Simulation summary

Compound & Symmetry & Theory & Remark & Formation enthalpy [eV/atom] \\
\hline
In₄AlGaP₄Sb₂ & No. 8 & DFT-PBEsol & doubtful: it relaxed to a cell whose proportions differ from the given one's by over 8% & -0.20 \\